Computed values

Calculations on monoclinic ruthenium tetraoxide (space group C2/c, #15) (at 6 GPa) with rev-vdW-DF2 (remark: without LO-TO splitting) yield a highest optical phonon frequency at Γ of 966 cm^-1.

Calculations on orthorhombic magnesium selenate (space group Pmn21, #31) with PET-OMAD-S (machine-learned potential) yield a softest optical mode frequency at q = 0 (negative if unstable) of 116.4 cm^-1, a lattice thermal conductivity at 300 K, averaged over x, y and z of 3.987 W/m-K and a mean κ_lat of the monoisotopic crystal at T = 300 K of 4.021 W/m-K.

With PET-OMAD-S (machine-learned potential), we obtain for CsGaS2 (space group I4/mcm) a formation energy of -1.00 eV/atom.

Calculations on trigonal ScTlSnBr6 (space group P312, #149) with DFT-r2SCAN yield a V/N of 36.4 Å³ per atom.